{"formula": "Yb(NO3)3", "sg": "P21/c", "xc": "DFT-HSE06", "calculated Eg (direct) [eV]": 3.99}
{"formula": "Zn2Co3O8", "sg": "C2/m", "xc": "DFT-r2SCAN", "E_form [eV per atom]": -1.26}
{"formula": "Ba12PtAu6", "sg": "R-3", "xc": "r2SCAN+rVV10", "bulk modulus B [GPa]": 22}
{"formula": "Ti4TaN4", "sg": "I4/m", "case": "point defect P_i", "xc": "DFT-r2SCAN", "binding energy of a single interstitial P atom [eV]": -1.28, "volume change on inserting one P atom [Å3]": 12.0, "net cell magnetic moment change ΔM for one added P atom [μB]": 0.00}
{"formula": "V7Cr", "sg": "I4/mmm", "xc": "DFT-PBEsol", "calculated density [g cm⁻³]": 6.69, "energy relative to the most stable decomposition products [meV atom⁻¹]": 7, "total density of states (TDOS) at EF [per eV per atom]": 1.54}
{"formula": "orthorhombic CaZrO3", "xc": "DD-RSH-CAM", "calculated DD-RSH-CAM band gap [eV]": 6.98}
{"formula": "LuCu4Al8", "sg": "I4/mmm", "xc": "DFT-r2SCAN", "bulk modulus B [GPa]": 116}
{"formula": "La3Ga4", "sg": "Immm", "case": "(001) surface plane", "xc": "RPBE", "remark": "on (001), with the saddle 0.27 eV below the gas", "RPBE activation energy for H2O dissociation from the gas phase [eV]": 0.00}
{"formula": "CaLa2PtO6", "sg": "P21/c", "case": "(11-3) surface", "xc": "r2SCAN+rVV10", "surface energy γ [J m⁻²]": 1.52}
{"formula": "Fe2CoAl", "sg": "Immm", "xc": "DFT-r2SCAN", "calculated density [g cm⁻³]": 6.92, "energy relative to the most stable decomposition products [meV atom⁻¹]": 51, "cohesive energy (E_coh) [eV per atom]": 4.65, "total density of states (TDOS) at EF [per eV per atom]": 0.57}
{"formula": "NbMoB", "sg": "Cmcm", "xc": "RPBE", "H adsorption energy (RPBE) [eV]": -0.84}
{"formula": "AgCdInSe3", "sg": "Cm", "xc": "r2SCAN+rVV10", "E_form [eV per atom]": -0.56}